Compound  System  Method  Remark  Reverse activation energy relative to the adsorbed products [eV]
β-Si3N4(0001) with 6.0 NH2 and 6.0 NH per nm²  etch step (*N)2(*NH)Ti(NH2) + HF(g) → (*N)2(*NH)TiF + NH3(g) (HF replacing NH2; Ti in place of the reacting Si atom), 1.50 nm² cell  HSE06-D3(BJ)//r²SCAN+rVV10 with a ωB97M-V cluster correction  r2SCAN+rVV10 missed its lab check on barriers; a higher saddle may lie on the way; the saddle covers only a later part of the step; the saddle covers only part of the step  0.24